formula  space group  case  method  result
ZrSe2I2  -  2D slab  SCAN+rVV10  theoretical largest eigenvalue gap in the neighborhood of the Fermi level 1.641 eV; theoretical energy of the lowest unoccupied state relative to the highest occupied state 1.641 eV
HfSTe  P2/m, monoclinic  2D slab, 2 layers  rVV10  cleavage energy Ecl 0.41 J/m²
La2W2O9  P-1, triclinic  Ti(La) center (site 1 of 2), 1 in 4  DFT (PBEsol)  substitution energy 4.41 eV
Mg5AgSn4  P4/mmm, tetragonal  -  DFT (PBEsol)  atomic volume 22.2 Å³ per atom